| Compound | Symmetry | Case | Functional | Result | experiment |
|---|---|---|---|---|---|
| Ba3La4O9 | R3 | - | r2SCAN meta-GGA | mass density 5.83 g/cm3; ΔE vs. competing phases 55 meV per atom; cohesive energy 6.26 eV atom⁻¹ | - |
| USi | Cmcm | treated as non-magnetic | r2SCAN meta-GGA | mass density 11.91 g/cm3; cohesive energy 5.14 eV atom⁻¹; D(EF) 2.014 per eV per atom | USi (phase not stated): density = 10.4 g/cm³ (X-ray) |
| antiperovskite Ba3PbN | - | treated as non-magnetic | DFT (PBE) | mass density 6.06 g/cm3; cohesive energy 3.27 eV atom⁻¹; D(EF) 1.57 per eV per atom | - |
| SrNb2O4 | Pmc21 | - | DFT (PBE) | mass density 5.86 g/cm3; ΔE vs. competing phases 26 meV per atom; cohesive energy 6.63 eV atom⁻¹ | - |
| LaAsTe | P4/nmm | - | DFT (PBE) | mass density 6.60 g/cm3; ΔE vs. competing phases 74 meV per atom; cohesive energy 4.44 eV atom⁻¹; D(EF) 0.35 per eV per atom | - |
| Ti2ZnB2 | P-6m2 | - | r2SCAN meta-GGA | mass density 5.09 g/cm3; ΔE vs. competing phases 107 meV per atom; cohesive energy 5.32 eV atom⁻¹; D(EF) 0.52 per eV per atom | - |
| Sr2FeN2 | C2/m | - | r2SCAN meta-GGA | mass density 4.70 g/cm3; ΔE vs. competing phases 14 meV per atom; cohesive energy 4.30 eV atom⁻¹ | - |
| BaNiS2 | P4/nmm | - | r²SCAN+rVV10 | mass density 4.93 g/cm3; cohesive energy 4.78 eV atom⁻¹; D(EF) 0.26 per eV per atom | density = 4.94 g/cm³ (tetragonal, single crystal, directly measured density) |